Computed values

Pu3Si2 (space group P4/mbm); HSE06; density of states within about 0.4 eV of the Fermi energy 0.703 states/eV per atom; DOS spin polarization near E_F 51.79 %; maximum site-projected spin moment 5.380 μB